Simulation summary

## chlorine-modified silicon (100) (starting surface: clean, p(2×2) asymmetric dimers, amount added: 6.8 atoms/nm²), recoil ejection of SiCl from the surface, single trajectory, recoil energy 9.526 eV, whole SiCl group kicked along the outward surface normal, 3 Si–Si bonds to the surface, group's Si atom 1.94 Å below the topmost atom, 1.18 nm² cell, 0 K
r²SCAN molecular dynamics results
potential energy change at 9.72 fs: 0.94 eV
potential energy change at 20.2 fs: 2.77 eV
potential energy change at 33.85 fs: 4.80 eV
potential energy change at 50.62 fs: 6.03 eV
potential energy change at 69.29 fs: 6.54 eV
potential energy change at 91.63 fs: 6.56 eV

## bare W(100), one impact of a neutral 15 eV He atom, incident along the normal, on a line that passes 1.29 Å from W at the top and 1.64 Å from W at the top, slab at 0 K, depths below the host's highest atom, negative above it
r²SCAN molecular dynamics results
remark: one trajectory, not a mean
potential energy change at 17.3 fs: 10.14 eV
potential energy change at 23.1 fs: 10.52 eV
potential energy change at 32.9 fs: 11.53 eV
potential energy change at 42 fs: 4.34 eV
potential energy change at 51 fs: 1.69 eV
potential energy change at 59.3 fs: 1.77 eV

## bare Pt(111), one impact of a neutral 6.8 eV Xe atom, incident at 45° from the normal, on a line that passes 1.61 Å from Pt at the top and 0.84 Å from Pt at the top, slab at 0 K, depths below the host's highest atom, negative above it
r²SCAN molecular dynamics results
remark: one trajectory, not a mean
potential energy change at 1.3 fs: -0.06 eV
potential energy change at 24 fs: -0.10 eV
potential energy change at 44.4 fs: -0.11 eV
potential energy change at 64.9 fs: -0.04 eV
potential energy change at 85.6 fs: 0.47 eV
potential energy change at 108.6 fs: 2.23 eV